Relaxed structures from a DFT study of interstitial Cl in a stack of amorphous HfO2 between TiN(001) electrodes

They can include metastable forms and reference structures, such as a clean host or a free molecule. Learned potentials proposed many of the starting structures, and made any amorphous part.

A periodic cell (Hf53N65O106Ti65), relaxed in r2SCAN:
289
Lattice="10.79 0 0 0 10.79 0 -0.3902 -0.1193 27.2244" pbc="T T T"
Ti 2.406 0.705 0.034
N 4.488 1.149 0.045
Ti 1.626 4.912 0.047
Ti 5.708 5.705 0.016
N 7.782 6.139 0.046
N 1.157 6.927 0.026
Ti 3.253 7.329 0.036
N 0.332 0.302 0.052
Ti 6.547 1.666 0.059
N 8.636 1.979 0.059
Ti 10.702 2.305 0.081
Ti 8.171 4.058 0.054
Ti 9.858 6.54 0.076
Ti 7.325 8.126 0.053
Ti 0.768 9.027 0.094
Ti 4.87 9.872 0.063
Ti 9.086 10.764 0.105
N 2.408 0.726 2.118
Ti 4.482 1.144 2.122
N 6.553 1.569 2.127
Ti 8.632 1.98 2.14
N 10.711 2.384 2.126
Ti 2.01 2.793 2.091
N 4.065 3.222 2.079
Ti 6.13 3.628 2.083
N 8.209 4.053 2.124
Ti 10.3 4.467 2.083
N 1.581 4.867 2.104
Ti 3.633 5.295 2.084
N 5.718 5.707 2.083
Ti 7.794 6.129 2.135
N 9.873 6.535 2.136
Ti 1.163 6.934 2.133
N 3.237 7.361 2.105
Ti 5.319 7.782 2.117
N 7.38 8.203 2.108
Ti 9.454 8.603 2.079
N 0.747 9.024 2.146
Ti 2.824 9.437 2.052
N 4.892 9.86 2.115
Ti 6.958 10.299 2.07
N 9.049 10.698 2.139
Ti 0.332 0.322 2.151
N 4.479 1.148 4.228
Ti 6.56 1.556 4.238
Ti 10.701 2.386 4.22
N 1.991 2.805 4.212
Ti 4.061 3.229 4.213
N 6.136 3.635 4.208
Ti 8.215 4.046 4.224
N 10.293 4.462 4.223
Ti 1.587 4.874 4.2
N 3.647 5.292 4.214
Ti 5.713 5.706 4.211
N 7.805 6.123 4.228
N 1.161 6.954 4.226
Ti 3.229 7.375 4.224
N 5.314 7.784 4.197
Ti 7.402 8.21 4.223
N 9.466 8.615 4.235
Ti 0.746 9.037 4.234
N 2.822 9.446 4.221
Ti 4.895 9.856 4.222
N 6.974 10.277 4.211
N 0.332 0.315 4.26
Ti 2.406 0.72 4.252
N 8.63 1.972 4.251
Ti 9.883 6.54 4.253
Ti 9.048 10.688 4.252
N 2.398 0.747 6.348
Ti 4.462 1.168 6.345
N 6.552 1.553 6.344
Ti 1.97 2.805 6.33
N 4.061 3.221 6.325
Ti 6.142 3.623 6.319
N 8.22 4.041 6.336
Ti 10.308 4.474 6.338
N 5.729 5.706 6.298
Ti 7.811 6.111 6.337
Ti 1.15 6.96 6.315
N 3.24 7.373 6.317
Ti 5.336 7.786 6.273
N 7.408 8.198 6.323
N 4.899 9.866 6.3
Ti 6.983 10.269 6.333
Ti 0.332 0.326 6.371
Ti 8.625 1.981 6.372
N 10.696 2.388 6.379
N 1.576 4.884 6.367
Ti 3.656 5.282 6.361
N 9.887 6.539 6.355
Ti 9.49 8.611 6.374
N 0.753 9.037 6.355
Ti 2.814 9.466 6.372
N 9.051 10.69 6.385
Ti 3.236 7.374 8.307
N 5.331 7.782 8.345
Ti 4.95 9.79 8.337
Ti 2.364 0.79 8.412
Ti 6.552 1.528 8.407
N 1.967 2.832 8.434
Ti 4.056 3.272 8.404
N 6.142 3.624 8.366
Ti 8.217 3.985 8.4
N 10.306 4.458 8.448
Ti 5.725 5.734 8.354
Ti 9.975 6.513 8.432
N 1.179 6.98 8.411
Ti 7.405 8.234 8.377
Ti 0.748 9.042 8.432
N 4.458 1.189 8.531
Ti -0.104 2.433 8.461
Ti 1.536 4.876 8.518
N 3.651 5.337 8.529
N 7.82 6.107 8.47
N 9.51 8.615 8.544
N 6.984 10.245 8.46
Ti 9.031 10.696 8.481
N 0.322 0.347 8.553
N 8.598 1.963 8.597
N 2.839 9.419 8.555
O 4.932 9.844 10.277
O 8.24 4.045 10.448
O 5.75 5.743 10.399
O 2.375 0.671 10.451
O 4.072 3.339 10.479
O 7.625 8.147 10.461
O 0.798 9.245 10.519
O 6.473 1.229 10.578
O 1.689 5.177 10.579
Hf 7.714 5.981 10.622
O 9.831 6.506 10.566
O 9.008 10.618 10.633
Hf 3.782 5.335 10.732
Hf 4.399 1.4 10.864
Hf 2.961 9.372 10.86
Hf 0.328 0.562 11.144
Hf 8.262 2.155 11.136
O 3.421 7.412 11.084
Hf 9.731 8.512 11.158
Hf 6.688 9.82 11.315
Hf 0.586 5.58 12.206
O 4.007 10.648 12.172
O 5.684 8.438 12.539
O 9.622 1.537 12.585
O 8.321 8.989 12.646
O 1.341 1.364 12.742
O 7.253 3.025 12.68
O 7.659 6.133 12.679
O -0.147 9.925 12.74
O 4.203 2.1 12.829
O 4.242 5.501 12.791
O 10.495 7.399 12.76
O 2.42 9.059 12.914
O 6.964 0.248 12.969
O 10.063 4.298 12.991
O 1.963 4.093 13.127
Hf 3.906 7.49 13.306
O 1.841 6.575 13.593
Hf 2.907 0.496 13.718
Hf 8.962 10.69 13.74
Hf 7.761 4.458 13.816
Hf 7.172 7.781 13.839
Hf 0.545 2.888 13.945
Hf 4.001 3.773 13.888
Hf 0.794 8.493 14.113
O 5.426 7.232 14.71
Hf 6.139 0.708 14.849
O 4.444 10.295 14.824
O 2.507 2.266 14.854
O 6.056 4.702 14.871
O 7.394 9.421 15.034
O 8.085 1.256 15.078
O 2.892 7.864 15.247
O 1.773 10.187 15.152
O 5.054 2.326 15.284
O 9.958 9.613 15.263
O 8.809 3.928 15.427
O 8.046 6.532 15.38
O -0.061 1.592 15.473
O 0.513 4.595 15.48
Hf 1.952 5.976 15.644
O 3.419 4.592 15.681
O 0.204 7.139 15.849
Hf 6.098 6.156 16.348
Hf 9.683 5.511 16.439
Hf 3.681 9.373 16.456
Hf 9.02 2.304 16.627
Hf 0.417 10.673 16.599
Hf 3.511 2.58 16.662
O 6.304 0.003 16.785
Hf 8.042 9.594 16.966
O 3.201 0.65 17.1
O 4.759 7.715 17.141
O 9.316 0.43 17.36
O 7.367 2.42 17.695
O 10.163 3.634 17.719
O 7.61 5.274 17.691
O 2.04 6.358 17.73
O 1.935 9.281 17.727
O 4.993 5.152 17.821
O 7.228 7.886 17.896
O 2.341 3.553 18.049
O 10.089 9.109 17.974
O 4.925 2.469 18.092
O 0.955 1.067 18.17
O 10.005 6.398 18.308
Hf 0.743 7.747 18.542
O 4.481 9.88 18.465
Hf 5.971 0.805 18.721
Hf 6.375 3.833 18.698
O 7.605 10.418 18.898
Hf 3.254 5.218 18.952
Hf 2.647 0.092 19.069
Hf 0.644 2.872 19.141
Hf 5.358 8.091 19.056
Hf 8.267 6.525 19.412
Hf 9.536 10.399 19.595
O 9.716 1.608 19.826
O 3.77 7.033 19.944
O 6.818 2.114 20.112
O 6.345 6.642 20.119
O 0.711 10.013 20.12
O 4.422 0.996 20.226
O 4.669 4.209 20.244
O 7.587 4.549 20.242
O 8.667 8.475 20.201
O 1.939 1.626 20.439
O 2.044 4.374 20.43
O 1.115 7.102 20.416
O 10.318 3.834 20.564
O 5.949 9.356 20.604
O 3.055 9.63 20.77
Hf 8.516 2.824 20.894
O 9.323 6.246 21.212
Hf 3.428 2.834 21.48
Hf 0.423 5.377 21.504
Hf 5.733 5.359 21.678
Hf 1.5 -0.028 21.848
Hf 2.776 7.628 21.766
Hf 7.659 9.063 21.833
Hf 4.708 10.435 21.824
O 9.075 10.611 21.808
O 3.281 0.945 22.577
O 4.97 3.488 22.702
O 4.159 6.162 22.668
O 6.644 7.237 22.659
O 8.408 2.364 22.799
O 1.707 6.226 22.836
O 4.257 8.659 22.792
O 1.698 9.104 22.929
O 2.224 3.534 22.957
O 7.08 4.768 23.008
O 6.441 10.373 22.959
O 0.539 1.211 23.055
O 10.066 4.804 23.121
Hf 8.528 6.196 23.076
O 8.983 8.203 23.111
Hf 9.434 0.981 23.593
Hf 2.956 5.224 24.296
Hf 5.176 7.548 24.301
Hf 5.937 3.587 24.591
Hf 1.726 2.376 24.654
O 5.129 5.548 24.987
O 3.085 7.248 24.992
Hf 2.334 9.268 24.956
O 8.572 10.515 24.967
O 6.122 1.61 25.071
O 10.358 2.297 25.063
O 3.618 3.299 25.098
Hf 9.849 4.31 25.1
O 9.262 6.387 25.062
O 6.948 8.275 25.123
Hf 9.217 8.469 25.116
O 4.552 9.54 25.126
Hf 6.404 10.443 25.061
O 2.131 0.496 25.165
O 7.863 3.895 25.239
O 1.199 4.55 25.151
O 0.347 8.928 25.216
N 1.614 2.633 27.071
N 5.736 3.554 27.06
N 2.44 9.291 27.128
Ti 3.683 3.086 27.196
N 9.91 4.331 27.206
N 3.249 5.176 27.173
N 4.927 7.649 27.187
N 9.047 8.515 27.218
N 6.572 10.205 27.176
